Relaxed structures from a DFT study of Zn on Al's site at the Sb core of the 30° Shockley partial in AlSb (F-43m)

They can include metastable forms and reference structures, such as a clean host or a free molecule. Learned potentials proposed many of the starting structures, and made any amorphous part.

The defect in the dipole's cell (Al287Sb288Zn, charge -1), relaxed in r2SCAN:
576
Lattice="23.3494 -21.4254 1.0394 22.1577 21.4254 -0.9375 0 0 17.4789" pbc="T T T"
Sb 13.615 10.246 -0.399
Al 16.15 11.129 -0.262
Al 31.3 11.159 -0.33
Sb 18.72 6.673 -0.21
Sb 26.314 6.672 -0.179
Al 21.249 7.556 -0.175
Al 28.829 7.561 -0.239
Sb 21.229 10.234 -0.19
Sb 28.797 10.235 -0.242
Al 23.754 11.123 -0.185
Sb 16.182 13.811 -0.233
Al 18.719 14.694 -0.155
Al 26.288 14.697 -0.18
Al 18.776 3.996 -0.135
Al 26.389 3.999 -0.119
Sb 23.766 13.801 -0.146
Sb 18.784 17.37 -0.063
Sb 26.342 17.375 -0.097
Al 24.025 0.435 0.037
Al 21.318 18.277 -0.035
Al 16.399 0.455 0.074
Sb 13.872 -0.462 0.194
Al 14.099 -3.125 0.304
Al 29.269 -3.121 0.254
Sb 31.914 -7.558 0.422
Sb 34.468 -3.908 0.416
Al 11.627 -6.685 0.509
Al 34.447 -6.613 0.523
Sb 11.592 -3.992 0.523
Sb 9.128 -7.604 0.643
Al 6.711 -3.153 0.77
Al 37.029 -3.065 0.91
Sb 6.974 -0.474 0.873
Al 4.446 0.454 1.012
Sb 44.853 -0.468 1.174
Al 42.37 0.45 1.237
Sb 4.636 3.126 1.312
Al 7.207 3.982 1.336
Sb 37.204 -0.405 1.368
Sb 7.26 6.673 1.478
Al 37.581 4.078 1.622
Sb 37.622 6.741 1.667
Al 9.814 7.546 1.666
Sb 12.392 3.041 1.818
Sb 35.074 3.258 1.809
Al 32.585 7.618 1.801
Sb 32.568 10.278 1.826
Al 12.343 11.171 1.756
Sb 14.89 6.651 1.863
Sb 30.093 6.677 1.937
Sb 17.424 10.233 1.934
Al 14.915 3.958 1.972
Al 30.158 4 2.003
Sb 22.526 6.669 2.015
Al 17.423 7.549 1.959
Al 25.046 7.553 2.006
Sb 25.012 10.226 1.996
Al 19.956 11.121 1.992
Al 27.529 11.11 1.952
Sb 19.978 13.801 2.03
Sb 27.518 13.779 1.993
Al 22.507 14.696 2.046
Sb 32.744 -0.454 2.117
Sb 20.079 3.113 2.065
Sb 27.652 3.105 2.07
Al 22.598 3.996 2.079
Sb 22.565 17.373 2.135
Al 25.09 18.287 2.104
Sb 17.753 -0.456 2.225
Sb 25.299 -0.461 2.229
Al 20.25 0.445 2.211
Al 27.81 0.433 2.186
Sb 20.395 -18.297 2.396
Al 22.916 -17.391 2.36
Sb 22.992 -14.715 2.441
Sb 22.93 -4.018 2.382
Al 17.877 -3.125 2.39
Al 25.451 -3.132 2.383
Al 17.975 -13.807 2.508
Al 25.521 -13.822 2.451
Sb 17.979 -11.136 2.539
Sb 25.549 -11.145 2.482
Al 20.497 -10.251 2.487
Al 28.085 -10.264 2.531
Sb 20.471 -7.577 2.472
Sb 28.075 -7.585 2.501
Al 15.426 -6.71 2.534
Al 22.993 -6.692 2.452
Sb 15.378 -4.039 2.469
Sb 30.566 -4.012 2.48
Al 33.092 -3.078 2.531
Al 12.687 0.465 2.451
Al 12.936 -10.294 2.636
Sb 12.925 -7.633 2.633
Al 30.608 -6.69 2.582
Al 35.059 0.717 2.616
Sb 33.166 -11.177 2.691
Sb 35.717 -7.555 2.741
Al 10.378 -3.27 2.828
Al 7.87 -6.764 2.857
Sb 7.869 -4.106 2.945
Al 38.265 -6.701 2.981
Sb 38.325 -4.022 3.072
Al 40.888 -3.146 3.173
Sb 3.112 -0.453 3.166
Al 8.016 0.491 3.182
Al 0.61 0.456 3.258
Sb 10.385 -0.655 3.441
Sb 41.149 -0.477 3.411
Al 38.653 0.393 3.514
Sb 8.475 3.119 3.567
Sb 38.804 3.094 3.753
Al 11.087 3.909 3.933
Sb 11.065 6.616 3.909
Al 36.361 7.638 3.862
Al 33.87 4.183 4.003
Sb 33.829 6.824 3.995
Al 13.601 7.545 4.02
Sb 13.61 10.245 3.968
Al 31.303 11.119 4.037
Al 28.828 7.557 4.128
Sb 28.791 10.227 4.127
Al 16.149 11.132 4.107
Sb 16.176 13.818 4.139
Sb 16.283 3.111 4.177
Sb 31.428 3.108 4.175
Al 18.801 4.006 4.235
Al 26.381 3.991 4.249
Sb 18.728 6.679 4.156
Sb 26.314 6.665 4.189
Al 21.255 7.559 4.193
Sb 21.23 10.234 4.178
Al 23.753 11.12 4.184
Sb 23.757 13.796 4.222
Al 18.717 14.698 4.219
Al 26.275 14.687 4.19
Al 31.525 0.411 4.326
Sb 23.869 3.103 4.276
Sb 18.782 17.376 4.319
Sb 26.304 17.362 4.272
Al 21.323 18.283 4.338
Sb 21.499 -0.453 4.424
Sb 29.026 -0.462 4.41
Al 24.014 0.432 4.399
Al 16.572 0.456 4.424
Sb 24.169 -18.293 4.532
Al 26.71 -17.394 4.537
Sb 14.122 -0.496 4.517
Al 19.146 -17.403 4.6
Sb 26.789 -14.716 4.63
Al 21.735 -13.827 4.635
Sb 24.264 -7.585 4.643
Sb 19.136 -4.013 4.587
Sb 26.735 -4.026 4.589
Al 21.649 -3.123 4.552
Al 29.259 -3.124 4.631
Sb 19.217 -14.724 4.674
Al 29.338 -13.846 4.692
Sb 29.364 -11.156 4.726
Sb 21.755 -11.15 4.666
Al 24.28 -10.261 4.665
Al 16.713 -10.247 4.73
Sb 16.684 -7.576 4.722
Al 19.2 -6.686 4.654
Al 26.792 -6.7 4.671
Al 14.145 -3.172 4.674
Sb 14.195 -11.121 4.829
Al 31.903 -10.256 4.848
Sb 31.916 -7.559 4.793
Sb 34.482 -3.91 4.781
Al 11.687 -6.87 4.87
Al 34.451 -6.617 4.89
Sb 11.714 -4.241 4.88
Sb 9.14 -7.647 5.011
Al 6.648 -3.146 5.141
Al 35.111 0.717 5.232
Al 37.064 -3.102 5.26
Sb 6.707 -0.455 5.295
Al 4.26 0.486 5.408
Sb 44.868 -0.459 5.553
Al 42.355 0.443 5.636
Sb 37.42 -0.476 5.721
Sb 4.617 3.142 5.686
Al 7.192 4.004 5.75
Al 37.604 4.08 5.95
Sb 7.244 6.686 5.861
Sb 37.629 6.742 6.013
Sb 35.114 3.234 6.131
Al 9.8 7.537 6.063
Al 12.344 11.165 6.129
Sb 12.442 3.072 6.201
Sb 14.909 6.677 6.235
Al 32.581 7.628 6.21
Sb 32.567 10.286 6.22
Al 14.97 3.997 6.323
Al 30.149 4.006 6.341
Sb 30.089 6.682 6.308
Al 17.444 7.561 6.327
Sb 17.429 10.24 6.302
Al 27.532 11.112 6.322
Sb 10.441 -0.669 6.366
Sb 20.082 3.112 6.441
Sb 27.646 3.106 6.438
Sb 22.527 6.669 6.386
Al 25.047 7.554 6.374
Sb 25.013 10.227 6.365
Al 19.962 11.123 6.361
Sb 19.982 13.799 6.398
Sb 27.523 13.783 6.358
Al 22.509 14.694 6.418
Sb 32.958 -0.393 6.472
Al 22.602 3.995 6.454
Sb 22.567 17.37 6.508
Al 25.09 18.28 6.484
Sb 25.275 -0.466 6.602
Al 12.827 0.449 6.631
Al 20.246 0.444 6.613
Al 27.773 0.433 6.577
Al 22.915 -17.395 6.731
Sb 22.926 -4.02 6.746
Sb 17.739 -0.452 6.665
Sb 20.39 -18.301 6.77
Sb 22.993 -14.718 6.812
Al 25.525 -13.827 6.82
Sb 20.471 -7.578 6.836
Al 22.991 -6.692 6.819
Sb 30.59 -3.99 6.846
Al 17.881 -3.124 6.776
Al 25.446 -3.135 6.752
Al 17.98 -13.805 6.87
Sb 17.98 -11.136 6.901
Sb 25.552 -11.147 6.852
Al 20.497 -10.25 6.853
Al 28.088 -10.261 6.899
Sb 28.084 -7.578 6.87
Al 15.424 -6.708 6.923
Sb 15.381 -4.035 6.873
Al 33.122 -3.043 6.89
Al 30.619 -6.674 6.95
Al 10.402 -3.281 6.99
Sb 33.167 -11.187 7.059
Al 12.936 -10.286 7.05
Sb 12.923 -7.625 7.083
Sb 35.712 -7.559 7.113
Al 7.876 -6.756 7.206
Sb 7.887 -4.093 7.274
Al 38.259 -6.701 7.361
Al 8.164 0.457 7.371
Sb 38.307 -4.019 7.467
Al 40.866 -3.135 7.55
Sb 3.098 -0.464 7.6
Al 0.611 0.457 7.659
Sb 41.06 -0.457 7.809
Sb 8.504 3.082 7.931
Al 38.554 0.477 7.959
Sb 38.783 3.154 8.134
Al 36.37 7.587 8.227
Al 11.087 3.903 8.319
Al 33.865 4.05 8.348
Sb 11.074 6.61 8.289
Sb 13.611 10.241 8.341
Sb 33.854 6.72 8.354
Al 13.609 7.543 8.4
Al 31.301 11.158 8.409
Sb 31.389 3.13 8.534
Sb 18.723 6.674 8.53
Al 28.829 7.561 8.501
Sb 21.23 10.234 8.549
Sb 28.797 10.235 8.497
Al 16.151 11.124 8.478
Sb 16.18 13.807 8.506
Al 31.601 0.467 8.615
Sb 16.259 3.111 8.552
Sb 23.881 3.106 8.647
Al 18.792 3.998 8.606
Al 26.391 3.999 8.62
Sb 26.315 6.672 8.56
Al 21.253 7.557 8.565
Al 23.756 11.123 8.555
Sb 23.767 13.802 8.593
Al 18.718 14.692 8.584
Al 26.289 14.697 8.56
Sb 26.343 17.376 8.643
Sb 29.092 -0.453 8.747
Sb 18.782 17.368 8.676
Al 21.317 18.275 8.704
Sb 21.529 -0.46 8.794
Al 16.411 0.448 8.817
Al 24.027 0.435 8.777
Sb 24.172 -18.291 8.904
Al 26.711 -17.389 8.919
Al 21.66 -3.13 8.924
Sb 13.882 -0.47 8.941
Al 19.144 -17.394 8.973
Sb 19.213 -14.715 9.045
Sb 26.786 -14.712 9.009
Al 21.734 -13.823 9.004
Sb 21.754 -11.145 9.036
Al 24.28 -10.257 9.033
Sb 24.264 -7.58 9.012
Al 19.209 -6.697 9.024
Al 26.795 -6.696 9.039
Sb 19.15 -4.026 8.957
Sb 26.739 -4.019 8.956
Al 14.102 -3.138 9.046
Al 29.268 -3.12 8.993
Al 29.33 -13.832 9.077
Sb 29.362 -11.147 9.098
Al 16.718 -10.267 9.099
Sb 16.698 -7.597 9.09
Sb 14.212 -11.179 9.196
Al 31.904 -10.26 9.219
Sb 31.914 -7.562 9.162
Al 11.627 -6.69 9.249
Sb 34.467 -3.91 9.155
Al 34.447 -6.616 9.263
Sb 11.593 -3.995 9.265
Sb 9.128 -7.605 9.383
Al 6.712 -3.156 9.509
Al 37.029 -3.066 9.649
Sb 6.976 -0.474 9.615
Al 4.444 0.453 9.751
Sb 44.852 -0.469 9.912
Al 42.369 0.45 9.976
Sb 37.203 -0.406 10.107
Sb 4.642 3.126 10.05
Al 7.206 3.996 10.122
Sb 7.253 6.681 10.224
Al 37.58 4.078 10.361
Sb 37.621 6.741 10.406
Al 9.804 7.538 10.446
Sb 35.073 3.257 10.549
Al 32.585 7.617 10.54
Al 12.345 11.167 10.502
Sb 12.399 3.047 10.594
Sb 14.897 6.659 10.617
Sb 32.568 10.278 10.565
Al 14.946 3.973 10.707
Al 30.158 4.001 10.743
Sb 30.093 6.677 10.677
Al 17.435 7.552 10.702
Al 25.047 7.553 10.745
Sb 17.425 10.235 10.676
Sb 25.012 10.226 10.735
Al 19.958 11.122 10.732
Al 27.53 11.11 10.692
Sb 27.518 13.779 10.733
Sb 20.086 3.112 10.805
Sb 27.653 3.106 10.811
Al 22.603 3.997 10.818
Sb 22.527 6.669 10.756
Sb 19.978 13.802 10.769
Al 22.507 14.696 10.786
Al 25.09 18.287 10.844
Sb 32.744 -0.454 10.856
Al 27.81 0.433 10.926
Sb 22.565 17.373 10.874
Sb 17.758 -0.46 10.969
Sb 25.3 -0.461 10.97
Al 20.255 0.443 10.951
Sb 20.393 -18.297 11.134
Al 22.914 -17.39 11.097
Sb 22.93 -4.018 11.122
Al 17.88 -3.129 11.129
Al 25.452 -3.132 11.123
Sb 22.991 -14.714 11.18
Al 17.975 -13.807 11.247
Al 25.52 -13.82 11.193
Sb 25.548 -11.144 11.221
Al 20.496 -10.251 11.227
Sb 20.472 -7.577 11.213
Sb 28.074 -7.585 11.24
Al 22.993 -6.692 11.192
Sb 15.382 -4.044 11.21
Sb 30.565 -4.012 11.219
Al 12.672 0.432 11.187
Sb 17.979 -11.137 11.279
Al 28.083 -10.264 11.273
Al 15.428 -6.715 11.273
Al 30.608 -6.69 11.321
Al 33.092 -3.078 11.271
Sb 33.169 -11.186 11.429
Al 12.936 -10.294 11.376
Sb 12.925 -7.633 11.375
Al 35.059 0.716 11.355
Sb 35.716 -7.558 11.48
Al 7.87 -6.765 11.596
Al 10.378 -3.273 11.57
Al 38.265 -6.703 11.721
Sb 7.868 -4.106 11.686
Sb 38.325 -4.023 11.812
Al 40.887 -3.147 11.913
Sb 3.111 -0.454 11.904
Al 8.008 0.493 11.928
Al 0.609 0.455 11.995
Sb 41.148 -0.478 12.15
Sb 10.374 -0.659 12.19
Al 38.653 0.393 12.253
Sb 8.472 3.117 12.332
Sb 38.804 3.094 12.492
Al 36.361 7.638 12.601
Al 11.084 3.906 12.729
Al 33.87 4.183 12.743
Sb 11.063 6.615 12.672
Sb 33.829 6.824 12.735
Sb 13.61 10.245 12.712
Al 13.6 7.545 12.778
Al 16.149 11.132 12.85
Al 31.303 11.12 12.777
Sb 16.282 3.112 12.919
Sb 31.428 3.108 12.914
Sb 18.728 6.679 12.9
Sb 26.314 6.665 12.929
Al 21.255 7.559 12.934
Al 28.828 7.557 12.868
Sb 21.23 10.234 12.918
Sb 28.791 10.227 12.866
Al 23.753 11.12 12.924
Sb 16.176 13.818 12.88
Al 26.274 14.686 12.93
Sb 23.869 3.103 13.017
Al 18.801 4.006 12.97
Al 26.381 3.991 12.989
Sb 23.756 13.795 12.962
Al 18.717 14.698 12.959
Sb 26.302 17.36 13.012
Sb 29.026 -0.462 13.149
Al 24.014 0.432 13.139
Al 31.525 0.411 13.066
Sb 18.782 17.377 13.059
Al 21.323 18.283 13.078
Sb 21.5 -0.453 13.165
Al 16.568 0.456 13.16
Sb 24.168 -18.293 13.266
Al 19.146 -17.403 13.339
Al 26.708 -17.392 13.277
Sb 19.136 -4.013 13.328
Sb 26.734 -4.026 13.329
Al 21.649 -3.124 13.292
Sb 14.119 -0.497 13.254
Sb 19.217 -14.724 13.414
Sb 26.789 -14.714 13.37
Al 21.735 -13.827 13.375
Sb 21.755 -11.15 13.406
Al 24.28 -10.26 13.406
Sb 24.264 -7.585 13.384
Al 19.2 -6.686 13.395
Al 26.792 -6.7 13.411
Al 14.145 -3.173 13.409
Al 29.259 -3.124 13.37
Al 29.338 -13.844 13.451
Sb 29.365 -11.154 13.466
Al 16.713 -10.247 13.471
Sb 16.685 -7.577 13.463
Sb 31.916 -7.56 13.529
Sb 34.482 -3.91 13.52
Sb 14.195 -11.121 13.568
Al 31.904 -10.258 13.59
Al 11.686 -6.868 13.611
Al 34.451 -6.616 13.63
Sb 11.713 -4.239 13.622
Sb 9.14 -7.646 13.751
Al 6.646 -3.146 13.882
Al 37.064 -3.102 14
Sb 6.701 -0.46 14.036
Al 35.111 0.718 13.971
Al 4.257 0.488 14.147
Sb 44.869 -0.459 14.292
Al 42.356 0.443 14.374
Sb 4.607 3.143 14.42
Sb 37.421 -0.475 14.46
Al 7.184 3.992 14.53
Sb 7.252 6.681 14.604
Al 37.605 4.08 14.689
Sb 37.629 6.742 14.753
Al 9.811 7.541 14.844
Sb 35.115 3.234 14.871
Al 32.581 7.628 14.95
Al 12.342 11.169 14.874
Sb 12.424 3.083 14.969
Sb 14.903 6.673 14.986
Sb 30.089 6.682 15.048
Sb 17.429 10.24 15.043
Sb 32.567 10.286 14.96
Sb 10.432 -0.655 15.116
Al 14.937 3.988 15.054
Al 30.149 4.006 15.081
Sb 22.526 6.669 15.126
Al 17.434 7.56 15.069
Al 25.047 7.553 15.114
Sb 25.013 10.227 15.105
Al 19.961 11.122 15.101
Al 27.531 11.112 15.062
Sb 19.982 13.799 15.138
Sb 27.523 13.784 15.097
Sb 32.958 -0.393 15.212
Sb 20.076 3.113 15.181
Sb 27.646 3.106 15.179
Al 22.597 3.995 15.193
Al 22.508 14.694 15.157
Sb 22.567 17.37 15.247
Al 25.09 18.28 15.224
Sb 25.275 -0.465 15.342
Al 27.773 0.433 15.317
Sb 17.734 -0.449 15.404
Al 20.241 0.445 15.351
Al 12.819 0.477 15.357
Sb 20.391 -18.301 15.508
Al 22.916 -17.396 15.469
Sb 22.926 -4.02 15.487
Al 17.878 -3.12 15.514
Al 25.446 -3.134 15.492
Sb 22.993 -14.718 15.551
Al 17.98 -13.804 15.61
Al 25.525 -13.828 15.562
Sb 17.98 -11.135 15.641
Sb 25.553 -11.148 15.591
Al 20.497 -10.25 15.593
Al 28.089 -10.26 15.641
Sb 20.471 -7.578 15.576
Sb 28.085 -7.578 15.609
Al 22.991 -6.692 15.559
Sb 15.378 -4.032 15.612
Sb 30.59 -3.99 15.585
Al 33.123 -3.043 15.629
Al 15.423 -6.705 15.662
Al 30.62 -6.674 15.688
Al 10.4 -3.268 15.729
Sb 33.166 -11.183 15.796
Al 12.936 -10.285 15.789
Sb 12.923 -7.624 15.823
Sb 35.713 -7.556 15.853
Al 7.875 -6.754 15.946
Sb 7.888 -4.091 16.014
Al 38.259 -6.699 16.101
Al 8.144 0.492 16.109
Sb 38.308 -4.017 16.206
Al 40.867 -3.134 16.29
Sb 3.097 -0.465 16.34
Al 0.611 0.457 16.398
Sb 41.061 -0.456 16.549
Al 38.555 0.477 16.698
Sb 8.53 3.088 16.658
Sb 38.784 3.154 16.873
Sb 11.073 6.579 17.028
Al 36.371 7.587 16.966
Zn 11.078 3.912 17.053
Al 33.866 4.051 17.087
Sb 33.854 6.72 17.093
Al 13.572 7.546 17.137
Sb 16.244 3.117 17.289
Sb 31.389 3.13 17.274
Al 31.602 0.467 17.355
Sb 23.877 3.106 17.387
Sb 21.526 -0.458 17.533
Sb 29.092 -0.454 17.486
Sb 24.169 -18.291 17.643
Al 19.146 -17.394 17.712
Al 26.708 -17.392 17.658
Sb 26.789 -14.714 17.748
Al 21.734 -13.823 17.744
Sb 19.148 -4.023 17.696
Sb 26.74 -4.019 17.695
Al 21.657 -3.128 17.663
Sb 19.213 -14.715 17.784
Al 29.335 -13.835 17.816
Sb 21.755 -11.145 17.775
Sb 29.364 -11.148 17.837
Al 16.718 -10.264 17.839
Al 24.281 -10.257 17.772
Sb 16.696 -7.594 17.829
Sb 24.265 -7.58 17.751
Al 19.207 -6.695 17.763
Al 26.795 -6.696 17.778
Sb 14.212 -11.178 17.935
Al 31.905 -10.255 17.957
